Simulation summary

| Formula | Symmetry | Method | Remark | Result |
|---|---|---|---|---|
| In2Cd3O6 | R3m | DFT (PBE) | doubtful: it includes the strain energy of another functional's geometry | ΔHf -1.22 eV atom⁻¹ |
| ordered GaTe0.25Se0.75 | P3m1 | rVV10 | - | a-axis lattice constant 3.931 Å; lattice parameter c 16.28 Å; calculated density 4.904 g/cm^3; mean distance to the closest neighbouring atom 2.524 Å; shortest Te–X distance (X in the first shell) 2.656 Å; distance from Te to its farthest first-shell neighbor 2.656 Å |